Computed values

We ran WC on the (11-20) surface of rhombohedral MgCdZn3S5 [R3m, rhombohedral] (film thickness 3.8 Å) and found that its computed energy band gap is 3.0 eV.
We ran PET-OMat-S (machine-learned potential) on orthorhombic WTiIr2O8 [Immm, orthorhombic] (remark: without LO-TO splitting) and found that its ω_max(Γ) is 754 1/cm.